Computed values

- wurtzite AlN (No. 186), B_Al–Li_Al, charge 0, spin 1, about C1 symmetry, nucleus: Al with 4 N at 1.87 to 1.96 Å, 1.96 Å from the atom with the most spin: r²SCAN on HSE06 geometries ²⁷Al C_Q 5.79 MHz, net spin within the atom's Voronoi cell -0.003 electrons
- α-Al₂O₃, point defect Niᵢ, charge +1, spin 1/2, about Ci symmetry, nucleus: Al with 6 O at 1.84 to 1.99 Å, 3.68 Å from the atom with the most spin, mean of 2 alike: DD-PBE0 on HSE06 geometries (remark: the sign means little, as η is near 1) ²⁷Al C_Q 2.22 MHz